compound; case; functional; remark; binding energy (positive if bound) relative to interstitial H 7.3 Å into the bixbyite In2O3 (Fermi level at the VBM of bixbyite In2O3) [eV]
N substituting for O, with extra H, close to the interface of amorphous Al2O3 with bixbyite-type In2O3(001); 2.5 Å inside the bixbyite In2O3 layer, measured from interface 1; r²SCAN; "one site in one model; includes a wider rearrangement of the stack; an unsure charge correction; the passivant doesn't stay bonded at the defect; a lower electronic state wasn't relaxed; its depth differs with its charge; not checked against measurements"; 0.60